a-GaZnO (Ga:Zn = 2:1), Ga atom (with a share of the trapped electrons; neighbours O at 1.86, 1.95 and 2.01 Å; nearest metal Zn at 2.42 Å; 1.7 Å from the defect) at an O vacancy with one H 2.3 Å away (charge -1; as H on metal; the missing O was bonded to 2 Ga and 1 Zn; the metals nearest to the vacant site are Zn at 1.2 Å, Ga at 1.7 Å, Ga at 2.5 Å, Ga at 3.0 Å and Ga at 3.1 Å) by LAK on r²SCAN geometries (remark: such values missed their lab check; a learned potential made the glass; metals trap two of the electrons) → C_Q (e²qQ/h) of ⁷¹Ga -34.2 MHz, quadrupolar asymmetry 0.29
amorphous Ga-Zn oxide (Ga:Zn = 1:2), H atom (neighbours Zn at 1.62 Å (which has 2 O), Zn at 1.69 Å (3 O); nearest O at 2.67 and 2.75 Å) at an O vacancy holding one H (charge 0; as H on metal; the missing O was bonded to 1 Ga and 2 Zn; nearest metals Zn at 1.2 Å, Ga at 1.7 Å, Zn at 2.5 Å, Zn at 3.3 Å and Ga at 3.4 Å) by HSE06 on r²SCAN geometries (remark: not checked against measurements; a learned potential made the glass; it may ionize in a larger cell; this form is never the stable one in HSE06) → ¹H isotropic hyperfine parameter a 201 MHz, smallest-magnitude principal value of the ¹H hyperfine tensor 194 MHz, middle eigenvalue of the ¹H hyperfine matrix (ordered by magnitude) 195 MHz, largest-magnitude principal value of the ¹H hyperfine tensor 213 MHz
antipolar orthorhombic Pbca HfO2 with cation fractions of 6.25% magnesium and 12.5% tantalum, cell and ions relaxed to zero stress, single Hf26Ta4Mg2O64 SQS cell by r²SCAN+rVV10 → cell volume per cation 32.47 Å³
the reaction C6H6* → cyclo[CCHCHCHCHCH]* + H* on Si-terminated Mo5Si3(110) by harmonic transition-state theory on RPBE//rev-vdW-DF2 (remark: the reactant is unbound in this method, so this means little) → log10 of the rate constant of the forward reaction in s⁻¹ at 200 °C 10.0, log10 of the rate constant of the forward reaction in s⁻¹ at 300 °C 10.8, log10 of the rate constant of the forward reaction in s⁻¹ at 400 °C 11.4
(100) surface of silicon, initially bare with p(2×2) buckled dimers, after addition of 10.2 chlorine atoms per square nanometer, one impact of a neutral 35 eV Ar atom, normal incidence, aimed at a point 0.1 Å from the middle of the widest gap between the top atoms, trajectory passing 0.29 Å from Cl 1.1 Å below the top and 0.60 Å from Si 3.0 Å below the top, slab at 0 K, depth measured down from the host's highest atom, negative above it by r²SCAN molecular dynamics (remark: one trajectory, not a mean) → lattice kinetic energy of the slab at time 301.5 fs 11.68 eV, lattice kinetic energy of the slab at time 343.5 fs 10.26 eV
near-interface V_Ga at Al2SiO5/GaN(0001), GaN side of interface 1, 6.1 Å in, Ga-face GaN(0001) in contact with Al2SiO5, bonded to 4 N, EF at VBM of GaN, against α-Ga by HSE06 (remark: one site in one model; a broken-symmetry spin state; a hybrid's energy for a metal is a doubtful reference; not checked against measurements) → E^f (q = +1) 7.14 eV
a free-standing (100) film of 6 cation layers cut from polar orthorhombic (Pca21) HfO2, polar axis c, 1×2 cell, bare, doped with 1 Be for Hf and 1 O vacancy per 51 Å² cell, dopants in the second cation layer by r²SCAN+rVV10 (remark: not checked against measurements) → dopant solution energy per Be atom, wurtzite BeO consumed and monoclinic HfO2 released 1.608 eV per Be, change in vacuum-level offset upon doping (face nearer the dopants minus far face) 0.18 eV
α-cristobalite SiO2(101) with 4.9 single silanols per nm², band of the rock of CH3 bonded to N (mixed with the antisymmetric deformation of CH3 bonded to N; the highest in wavenumber of 3 such; 3 modes per cell) at the reacting site after the step Mg-O-H* + Hf(NMe2)4 → Mg-O-Hf(NMe2)3* + HNMe2 (earlier: MgCp2 binds at O-H and loses Cp as CpH, then H2O replaces the grafted group's Cp with OH, releasing CpH), 1.6 nm² cell by PBEsol (remark: not checked against measurements; the product may have lower forms) → out-of-plane IR intensity per cell 23 km/mol
[Ce(H2O)8]^3+ + NO2^- <=> [Ce(NO2)(H2O)7]^2+ + H2O (aqueous), ligand, in any protonation state: nitrite by LC-ωPBE-D3(BJ)/SMD//B3LYP-D4 with no outer waters (remark: the same calculation in ωB97M-V/SMD missed its lab check; the method's mean absolute error on like measurements is 10.4 log units) → binding constant expressed as log10 K at 25 °C 5.1
N vacancy with added H near the Al2O3/Al0.25Ga0.75N(0001) interface, 1.5 Å from the Al2O3/Ga-face Al0.25Ga0.75N(0001) interface (interface 1), on the Al0.25Ga0.75N side by HSE06 (remark: one site in one model; its depth differs with its charge; this method missed its lab check) → isotropic 69Ga hyperfine splitting constant of the atom bearing the most spin density, in the -1 charge state 2324.1 MHz
Pt(acac)2 + CH3 → Pt(CH3C(O)CHC(CH2)O)(acac) + CH4 in the gas phase, acac: acetylacetonate by PBE0-D3(BJ)//ωB97X-D3(BJ) (remark: the same calculation in ωB97M-V missed its lab check on activation energies) → enthalpy of activation at 298 K (doublet pathway, from separated reactants) 22.9 kJ/mol
LiF (bulk) (space group Fm-3m), etch reaction LiF(s) + CF3COOH(g) → Li(CF3COO)(g) + HF(g) by HSE06-D3(BJ)//r²SCAN+rVV10 (remark: only r2SCAN+rVV10 has a lab check's verdict) → overall reaction energy per atom removed 2.46 eV